Computed values

## reaction Ru(dmbd)(CO)* → Ru(CO)* + dmbd* on Al/Ru-terminated RuAl(110), dmbd: 2,3-dimethylbutadiene
rev-vdW-DF2 results
remark: close to its periodic image, so may depend on the cell's size
Ru-C distance in the transition state (breaking bond): 2.57 Å
magnitude of the transition state's imaginary frequency (rigid slab): 58 cm-1
net Bader charge on the adsorbate in the transition state: -0.91 e
zero-point correction to the forward barrier: 0.00 eV

## the reaction Ru(CH2CHCHCH2)(PhEt)* + O* → Ru(CH2CHCHCH2)* + cyclo[C(CH2CH3)(O)CHCHCHCHCH]* on Ru(0001) precovered with 5.0 O per nm², 1.59 nm² cell, PhEt: ethylbenzene
rev-vdW-DF2 results
remark: the barrier may be far too high, as the path may not begin at the reactant's lowest pose; the barrier may be too low, as DFT didn't follow the whole path; DFT didn't follow the whole path
Ru-C distance in the transition state (breaking bond): 2.69 Å
C-O distance in the transition state (forming bond): 1.48 Å
magnitude of the transition state's imaginary frequency (rigid slab): 66 cm-1
net Bader charge on the adsorbate in the transition state: -0.52 e
zero-point correction to the forward barrier: 0.08 eV